DFT results

cubic HgGa$_6$SnAs$_8$ (F$\bar{4}$3m) / r2SCAN+rVV10 / density 5.80 g/cm^3 / ΔE vs. competing phases 44 meV/atom / atomisation energy per atom 3.22 eV atom⁻¹ / electronic density of states at the Fermi level N(E$_F$) 0.01 per eV per atom